Computed values

Q: What does DFT (r2SCAN) give for Co4RuSi5 (P4/mmm) (remark: without LO-TO splitting)?
A: The highest phonon wavenumber at q = 0 (without LO–TO splitting) is 471 cm^-1.

Task: estimate the PET-MAD-S 1.6 (machine-learned potential) result for In3La5 (I4/mcm) (remark: without LO-TO splitting).
Answer: highest phonon wavenumber at q = 0 (without LO–TO splitting) 141 cm^-1

Q: What does MACE-MPA-0+D3(BJ) (machine-learned potential) give for TiS5 (Cmcm) (remark: without LO-TO splitting)?
A: The highest phonon wavenumber at q = 0 (without LO–TO splitting) is 526 cm^-1.

Q: What does PET-OMat-S (machine-learned potential) give for ScRbTe2 (R-3m) (remark: without LO-TO splitting)?
A: The highest phonon wavenumber at q = 0 (without LO–TO splitting) is 224 cm^-1.

Task: estimate the DFT (r2SCAN) result for BiSn3Au6 (Cmc21) (remark: without LO-TO splitting).
Answer: highest phonon wavenumber at q = 0 (without LO–TO splitting) 153 cm^-1

Q: What does PET-OMat-S (machine-learned potential) give for Rh2BaGeP (I4mm) (remark: without LO-TO splitting)?
A: The highest phonon wavenumber at q = 0 (without LO–TO splitting) is 334 cm^-1.

Task: estimate the DFT (LDA) result for CrSeBr (P3m1) (remark: without LO-TO splitting).
Answer: highest phonon wavenumber at q = 0 (without LO–TO splitting) 302 cm^-1

Q: What does DFT (PBEsol) give for Fe2BaH6 (P6/mmm) (remark: without LO-TO splitting)?
A: The highest phonon wavenumber at q = 0 (without LO–TO splitting) is 1354 cm^-1.

Task: estimate the MACE-MPA-0 (machine-learned potential) result for BiLaO3 (P21/c) (remark: without LO-TO splitting).
Answer: highest phonon wavenumber at q = 0 (without LO–TO splitting) 513 cm^-1

Task: estimate the DFT (PBEsol) result for Ni4Al (Imma) (remark: without LO-TO splitting).
Answer: highest phonon wavenumber at q = 0 (without LO–TO splitting) 365 cm^-1

Task: estimate the SevenNet-0 (machine-learned potential) result for MnCuCs2Cl6 (I4/mmm) (remark: without LO-TO splitting).
Answer: highest phonon wavenumber at q = 0 (without LO–TO splitting) 323 cm^-1

Q: What does DFT (PBEsol) give for PdSrF6 (R-3m) (remark: without LO-TO splitting)?
A: The highest phonon wavenumber at q = 0 (without LO–TO splitting) is 578 cm^-1.

Q: What does DFT (PBEsol) give for IrCa2Sr (Cmcm) (remark: without LO-TO splitting)?
A: The highest phonon wavenumber at q = 0 (without LO–TO splitting) is 215 cm^-1.

Q: What does DFT (PBEsol) give for PdV (P4/mmm) (remark: without LO-TO splitting)?
A: The highest phonon wavenumber at q = 0 (without LO–TO splitting) is 239 cm^-1.

Task: estimate the DFT (PBEsol) result for Al2Pd4TiHf (P-6m2) (remark: without LO-TO splitting).
Answer: highest phonon wavenumber at q = 0 (without LO–TO splitting) 338 cm^-1

Q: What does PET-OMat-S (machine-learned potential) give for Ir4ScY3 (P4/mmm) (remark: without LO-TO splitting)?
A: The highest phonon wavenumber at q = 0 (without LO–TO splitting) is 288 cm^-1.